Calculated properties

## thermal ALD sequence ScCl3 → SiCl4 → H2 for ScSi on ScSi(010) with mixed Sc/Si termination, axes c < a < b, doses: 10 Pa for 2 s then 100 Pa for 10 s then 100 Pa for 10 s, with 5 s purges
a mean-field microkinetic model on optB88-vdW//rev-vdW-DF2 (worse than guessing on published processes) results
remark: this model missed its lab check; the model has no silicide that is richer in Si; some by-products' volatility is assumed; saturation is unsure, as dense layers rebuild the surface; no growth of ScSi, with solid ScCl3 favoured; that may be false, as this functional puts deposition too far uphill
net Sc growth per cycle (100 °C): 0.00 atoms/nm²
net Si growth per cycle (100 °C): 0.00 atoms/nm²
net Sc growth per cycle (200 °C): 0.00 atoms/nm²
net Si growth per cycle (200 °C): 0.00 atoms/nm²
net Sc growth per cycle (300 °C): 0.00 atoms/nm²
net Si growth per cycle (300 °C): 0.00 atoms/nm²

## thermal ALD of Al3Sc on Al/Sc-terminated Al3Sc(111) from Sc(Me-amd)Cp2, then Al(CH3CH(CH2)CH3)3, doses: 10 Pa for 2 s then 100 Pa for 10 s, with 5 s purges, Me-amd: N,N'-dimethylacetamidinate
a mean-field microkinetic model on rev-vdW-DF2 (worse than guessing on published processes) results
remark: this model missed its lab check; the model has no sink for the precursor's carbon, so any that stays limits growth; saturation is unsure, as dense layers rebuild the surface; the cycles deposit an excess of the co-reactant's metal, with solid AlN favoured; the co-reactant alone keeps depositing its own metal
net Sc growth per cycle (300 °C): 0.0098 atoms/nm²